Computed values

Crystal, System, Method, ⁶⁹Ga quadrupolar coupling constant CQ [MHz], EFG asymmetry (Vxx − Vyy)/Vzz, Spin-up minus spin-down electron count in the atom's Voronoi cell [electrons], Site-projected net spin of s character (PAW sphere) [electrons], p-orbital spin population in the atom's PAW sphere [electrons], d-orbital spin population in the atom's PAW sphere [electrons]
hexagonal GaN, "Al_{Ga}-Li_{Ga} pair, charge -1, spin 1/2, about C1 symmetry, nucleus: Ga with 4 N at 1.93 to 1.96 Å, 1.94 Å from the atom with the most spin, the lower in isotropic coupling's size of 2 such", HSE06, 15.4, 0.35, -0.006, -0.005, -0.011, 0.008